1. Ge substituting for Si together with added H near the amorphous SiO2/amorphous InGaZnO4 interface (structural model 2), 2.5 Å into the amorphous SiO2 from interface 1: r2SCAN (remark: one site in one model; not checked against measurements) EB, positive when bound, relative to interstitial H 5.0 Å deep in amorphous SiO2, EF = E_VBM of amorphous InGaZnO4 0.57 eV, H binding energy relative to interstitial H 5.0 Å into a-SiO2, positive if bound, EF at midgap of a-InGaZnO4 0.57 eV, H dissociation energy to interstitial H 5.0 Å into a-SiO2, EF at the CBM of a-InGaZnO4 0.57 eV